First-principles data

HSE06 (partly with r2SCAN force constants) + T-matrix predicts that Bi on Si's site in diamond cubic Si (space group Fd-3m) (charge +1) (remark: not checked against measurements; from a small supercell, whose images affect the defect strongly) has a lowest resonant phonon-scattering frequency (sharp or broad, from the scattering phase shifts) of 2.1 THz.
r2SCAN + T-matrix predicts that silicon at the gallium position (Si$_\text{Ga}$) in zinc blende gallium antimonide (q = +1) (remark: not checked against measurements; the defect's scattering is probably a little low; a charged defect's resonance can depend on the cell's size) has a lowest resonant phonon-scattering frequency (sharp or broad, from the scattering phase shifts) of 2.6 THz.
HSE06 (partly with r2SCAN force constants) + T-matrix gives silicon at the nitrogen position (Si$_\text{N}$) in zinc blende boron nitride (q = +2, 3 unpaired spins) (remark: not checked against measurements; the defect's scattering is probably a little low; a charged defect's resonance can depend on the cell's size; leaves out scattering by the defect's spin or reorientation; from a small supercell, whose images affect the defect strongly) a lowest resonant phonon-scattering frequency (sharp or broad, from the scattering phase shifts) of 9.8 THz.
HSE06 (partly with r2SCAN force constants) + T-matrix predicts that Mo on Al's site in wurtzite AlN (space group P63mc) (charge +1, 2 unpaired electrons) (remark: not checked against measurements; the defect's scattering is probably a little low; a charged defect's resonance can depend on the cell's size; leaves out scattering by the defect's spin or reorientation) has a lowest resonant phonon-scattering frequency (sharp or broad, from the scattering phase shifts) of 3.1 THz.